{"formula": "HfZrTi6N8", "sg": "Amm2", "xc": "PBEsol", "remark": "doubtful: it includes the strain energy of another functional's geometry", "E_mix (ref. ZrTi₃N₄ and HfTi₃N₄, both Cmmm) [meV atom⁻¹]": -0.261}